tetragonal vanadium oxyphosphate (VPO5) (P4/nmm) by GW (G₀W₀@HSE06) -> calculated minimum direct band gap 4.438 eV